MACE-MPA-0 (machine-learned potential) predicts that Ta3Ni4 in I4/mmm (-2% uniaxial strain along [100]) has an energy relative to the unstrained structure of 1.905 meV atom⁻¹ and a uniaxial stress (+ tensile, − compressive) of -2.146 GPa.

DFT-r2SCAN predicts that Mo3PtB4 in Pmmm (+1.5% uniaxial strain along [100]) has a longest center-to-vertex distance in the Pt coordination polyhedron of 2.344 Å and a mean transverse strain ε_trans of -0.534 %.